First-principles data

When the (001) surface of PdBiAs [P213] (6.3 Å film) is calculated with PBEsol, the surface energy is 0.61 J m⁻².
We ran r2SCAN+rVV10 on the (100) surface plane of Sr2NiO3Cl [P4/nmm] (7.6 Å thick) and found that its maximum spin magnetic moment on a single atom is 0.955 μB.
We ran r2SCAN on Ca3Cu2Mn2As4 [P-3m1] and found that its density of states within about 0.4 eV of the Fermi energy is 0.153 states/eV per atom and its maximum spin magnetic moment on a single atom is 4.159 μB.
When Mg3IrCu [Cmcm] is calculated with PBEsol, the density of states within about 0.2 eV of the Fermi energy is 0.410 states/eV per atom, the Voigt–Reuss–Hill shear modulus is 27.60 GPa, the E_VRH is 73.21 GPa, the ν (Hill average) is 0.326, the polycrystalline longitudinal sound velocity is 3.979 km s⁻¹ and the S-wave velocity of the polycrystalline material is 2.020 km s⁻¹.
We ran PBEsol on GdInS2 [R-3m] and found that its volumetric mass density is 5.584 g/cm3, its mean NN distance is 2.846 Å and its mean bond length at the Gd site for 6-fold coordination is 2.746 Å.
When the (010) surface of AuSnSbTe3 [P21/m] (8.6 Å film) is calculated with mTASK, the computed band gap Eg is 1.06 eV.
We ran PET-OMat-S (machine-learned potential) on the (110) surface plane of SnSTe [Imma] (11.1 Å thick) and found that its surface energy is 0.18 J m⁻².
We ran LDA on calcium at the zirconium position (8-fold site) in Mn5Si3-type Zr5Si3 [P63/mcm] (5% Ca doping) and found that its density of states within about 0.4 eV of the Fermi energy is 0.567 states/eV per atom.